First-principles data

crystal, theory, remark, transition-state energy relative to the separately adsorbed reactants [eV]
the reaction cyclo[C(CCH3)CHCH(O)CHCH]* + O* → cyclo[C(CCH2)CHCH(O)CHCH]* + OH* on Ru(10-11), r2SCAN+rVV10//rev-vdW-DF2, the same calculation in rev-vdW-DF2 missed its lab check, 1.38